DFT results

ZnAl2Se4 (100) [I-4] covered by Ag2F (10-10) [P-3m1] / r2SCAN+rVV10 / shortest distance across the interface 2.55 Å / interface dipole Δ -0.0389 eV
Im-3m Li(111) on P63/mmc Tm(0001), fit 4 / r2SCAN+rVV10 / W_sep 1.42 J m⁻² / shortest distance across the interface 2.93 Å / work function difference (Li minus Tm) -0.512 eV
RuSb2 (010) [Pnnm] covered by SrGa4 (112) [I4/mmm] / r2SCAN+rVV10 / shortest distance across the interface 2.53 Å / interface dipole Δ -0.893 eV
SrH2 (100) [Pnma] on top of CuBr (110) [F-43m] / r2SCAN+rVV10 with HSE06 band edges / barrier height for holes going from SrH2 to CuBr -0.445 eV / barrier height for electrons going from CuBr to SrH2 1.58 eV
S1 Se3 Zn4 [R3m, #160], (11-20) face / r2SCAN meta-GGA / E_vac − E_VBM 6.0 eV
amorphous SiO2/HfO2 with an oxide layer of 75% Nb and 25% B / r2SCAN meta-GGA (remark: a learned potential made the glass) / threshold voltage shift -0.247 V / added thickness 3.07 Å / formation energy E_f per cation (crystalline oxide reference) 0.024 eV
NaMgF3 (010) [Pnma] covered by SrTl (110) [Pm-3m] / r2SCAN+rVV10 (remark: this method failed a lab check: work of separation) / W_sep 0.519 J m⁻²
RbLuO2 (10-14) [R-3m] covered by Nb3Sn (111) [Pm-3n], fit 2 / r2SCAN+rVV10 (remark: this method failed a lab check: work of separation) / W_sep 1.41 J m⁻²
RuAl(110) on ZrO2(100) (polar orthorhombic hafnia structure) / r2SCAN+rVV10 (remark: this method failed a lab check: a work of adhesion's change between two substrates) / W_sep 1.74 J m⁻² / Wad (capped at 2γ_metal) 1.74 J m⁻² / Young–Dupré contact angle 111 degrees
LaCuO2 (01-12) [R-3m] covered by TaN (10-11) [P-6m2] / r2SCAN+rVV10 / shortest distance across the interface 2.06 Å / interface dipole Δ 1.83 eV
HgCdO2 (010) [C2/m] covered by Au (110) [Fm-3m], fit 3 / r2SCAN+rVV10 / shortest distance across the interface 2.32 Å / interface dipole Δ 0.492 eV
VN contact to InGaAs2 (001) / r2SCAN with HSE06 band edges (remark: this method failed a lab check: a barrier's change between two contacts on one III–V crystal; this method failed a lab check: a barrier's change between two nitrides or other such compounds on Si or Ge) / electron injection barrier -0.00953 eV / hole injection barrier 0.528 eV
Na2Se (111) [Fm-3m] covered by Co2MnGe (111) [Fm-3m] / r2SCAN+rVV10 (remark: this method failed a lab check: work of separation) / W_sep 0.903 J m⁻²
R-3m PtCoO2(01-12) on Pnma MoO3(100) / r2SCAN+rVV10 / shortest distance across the interface 1.87 Å / interface dipole Δ -1.64 eV
ZrGe2 (001) [Cmcm] contact to CaGa4O7 (110) [C2/c] / r2SCAN+rVV10 with HSE06 band edges (remark: this method failed a lab check: a barrier's change between two metals on one substrate) / electron injection barrier 0.764 eV / hole injection barrier 3.72 eV
LaAsTe (101) [Pnma] covered by Bi (01-15) [R-3m] / r2SCAN+rVV10 / shortest distance across the interface 3.20 Å / interface dipole Δ 0.0182 eV